Calculations on CuAlTi2O6 (space group R3) with GW (G₀W₀@PBEsol) yield a calculated energy gap of 1.96 eV.

With PBE0, we obtain for rhombohedral zinc thallium indium oxide (ZnTlInO4) (space group R3m, rhombohedral) a calculated energy gap of 1.84 eV.

With DFT (PBEsol), we obtain for monoclinic thallium lanthanum lutetium sulfide (Tl2LaLuS4) (space group C2/m, monoclinic) a calculated energy gap of 1.62 eV.

Calculations on tetragonal yttrium scandium nitride (YScN2) (space group P4/mmm, tetragonal) with BLYP yield a calculated energy gap of 0.15 eV.

Calculations on trigonal indium gallium aluminum nitride (In3Ga2AlN6) (space group P3m1, trigonal) with PBE+D3(BJ) yield a calculated energy gap of 0.29 eV.

Calculations on monoclinic scandium indium nitride (Sc5In2N7) (space group C2/m, monoclinic) with PW91 yield a calculated energy gap of 0.91 eV.

Calculations on rhombohedral AuGaNCl (space group R3m, rhombohedral) with DFT (PBEsol) yield a calculated energy gap of 0.00 eV.

Calculations on InGaPAs (space group R3m) (+1.5% uniaxial strain along [11-20]) with revTPSS yield a calculated energy gap of 0.22 eV.

With GW (G₀W₀@PBE), we obtain for cubic titanium orthosilicate (TiSiO4) (space group F-43m, cubic) a calculated energy gap of 7.03 eV.

Calculations on SiGe (space group Pmma) with DFT-LDA yield a calculated energy gap of 0.34 eV. When Si0.5Ge0.5 (alloy, amorphous) is measured, the optical gap is 1.43 eV (film, hydrogenated a-Si,Ge:H, about 50 at.% Ge, magnetron sputtered, Tauc plot).

Calculations on hexagonal LaYH6O6 (space group P-6, hexagonal) with HSE06@PBE yield a calculated energy gap of 5.50 eV.

Calculations on zinc-blende cadmium sulfide (space group F-43m, cubic) with GW (G₀W₀@LDA) yield a calculated energy gap of 2.08 eV. In experiments on CdS (F-43m), the band gap is 2.41 eV (cubic).